Simulation summary

Q: What does r²SCAN+rVV10 with HSE06 band edges give for tetragonal ZnSnP2 (110)/cubic InP (110) (remark: not checked against measurements)?
A: The ΔE_v (ZnSnP2 relative to InP) is 0.05 eV and the ΔE_c (ZnSnP2 relative to InP) is 0.38 eV.

Task: estimate the r²SCAN+rVV10 result for monolayer GaS on Ti(10-11) (remark: the sheet didn't stay whole).
Answer: unrelaxed separation energy per unit area 6.599 J m⁻², vertical distance between the monolayer and the surface 1.468 Å, WF of the contact 4.122 eV and ΔE_vac on adding the sheet 1.025 eV

Q: What does r2SCAN meta-GGA give for the amorphous HfxTi1−xO2 (x = 0.9)/Ga2AsSb heterojunction (remark: a learned potential made the glass; this method failed its lab check)?
A: The dielectric layer mass density is 8.658 g/cc and the relative permittivity of the insulating film at optical frequencies is 4.245.

Q: What does r2SCAN meta-GGA give for Mg dopant on the interfacial In site of the TiN(001)/InP(001) contact (impurity sheet density 1.43×10¹⁴ cm⁻²) (remark: a nearly equal site gives another shift; the Fermi level reaches a band edge; a lone dopant may differ; an idealized interface; this method failed its lab check on Si and Ge)?
A: The electron Schottky barrier height is 0.73 eV and the Schottky barrier height for holes is 0.30 eV.

Task: estimate the r²SCAN with HSE06 band edges result for Si (110) with a Hf5Si3 overlayer, with Cl segregation (remark: this method failed its lab check).
Answer: barrier height Φ_Bn 0.58 eV and barrier height Φ_Bp 0.54 eV

Q: What does a dielectric-dependent hybrid + SOC give for the NaxAg1−xTaO3 (x = 0.5)/Ba0.5Pb0.5Hf0.25Ti0.75O3 heterojunction, strained to Ba0.5Pb0.5Hf0.25Ti0.75O3 (001)?
A: The ΔE_v (Na0.5Ag0.5TaO3 relative to Ba0.5Pb0.5Hf0.25Ti0.75O3) is -0.268 eV, the computed band gap of Na0.5Ag0.5TaO3 is 3.514 eV and the computed band gap of Ba0.5Pb0.5Hf0.25Ti0.75O3 is 2.767 eV.

Q: What does r2SCAN meta-GGA give for GaSb (100) with a ZrB2 overlayer?
A: The interface energy per unit area is 1.93 J m⁻².

Task: estimate the r²SCAN with hybrid band edges result for the amorphous SnxSi1−xO2 (x = 0.7)/GaN heterojunction (remark: a learned potential made the glass).
Answer: valence-edge offset (barrier for holes) 1.615 eV